## a rearranged form of bare monoclinic ZrO2(001), after adsorbing 2.8 HCl per nm², 1.07 nm² cell
r2SCAN+rVV10 results
remark: a rebuilt layer, which a real surface needn't reach; from a provisional projection
⟨ICOHP⟩ of intact Zr–O back bonds, before modification, surface Zr sites taking up 1 added Cl: -4.83 eV
avg. ICOHP (Zr–O back bonds, intact), after modification, surface Zr bound to 1 added Cl: -4.51 eV